Computed values

- ordered ZnS₀.₅Se₀.₅ (P4̄m2, no. 115): PBE+D3(BJ) energy per atom referenced to the Pmn21 structure -3.24 meV atom⁻¹